Computed values

At the DFT (LDA) level, Ba(Sr) in cubic perovskite cesium strontium fluoride (substituted fraction x = 1/8) shows a computed maximum gap around the Fermi energy of 5.603 eV and a computed electronic gap between occupied and empty levels of 5.603 eV.

At the DFT-HSE06 level, Sc(Sr) (6-fold site) in orthorhombic Sr₂Ta₂O₇ (strontium pyrotantalate) (space group Cmcm, no. 63) (12.5% Sc-doped) shows a computed maximum gap around the Fermi energy of 4.282 eV and a computed electronic gap between occupied and empty levels of 0.000 eV. In experiments on undoped Sr2Ta2O7 (Cmcm), the band gap is 4.6 eV (powder).

At the AM05 level, ZnO (space group R3m) shows a computed maximum gap around the Fermi energy of 0.748 eV and a computed electronic gap between occupied and empty levels of 0.748 eV. Measurements on ZnO (phase not stated) find a band gap of 3.37 eV (direct, bulk, approximate).

At the DFT-PBEsol level, S(Se) (site 2 of 5) in triclinic Cd5 Se5 Te1 Zn1 (space group P1, no. 1) (substituted fraction x = 1/10) shows a computed maximum gap around the Fermi energy of 0.569 eV and a computed electronic gap between occupied and empty levels of 0.569 eV.